Computed values

| compound | space group | theory | remark | result |
|---|---|---|---|---|
| orthorhombic Ir2Co3PtAl2 | Pmmm | r²SCAN | - | longest distance from Ir to its first shell of neighbours 2.736 Å |
| orthorhombic Zr3Ir2PdZnIn2 | Amm2 | LDA | - | density of states within about 0.2 eV of the Fermi level 0.568 states/eV per atom |
| alpha-BaZrP2O8 | - | rSCAN | doubtful: it includes the strain energy of another functional's geometry | formation energy -3.14 eV per atom |
| rhombohedral Ti3Ru4Zn | R-3m | PET-OMat-S (machine-learned potential) | - | bulk modulus 196 GPa |